Simulation summary

When TiW2Al5 (P4/mmm) (+1% uniaxial strain along [110]) is calculated with BEEF-vdW, the computed E_gap is 0.0 eV.
We ran optPBE-vdW on Fe3Zn (No. 225) and found that its computed E_gap is 0.0 eV.
When SnC2O4 (tin oxalate) (No. 15) (-0.5% biaxial strain in the (001) plane) is calculated with rev-vdW-DF2, the computed E_gap is 2.5 eV.
We ran DD-r2SCANH on BaRhO6I (No. 149) (at 5 GPa) and found that its computed E_gap is 4.5 eV.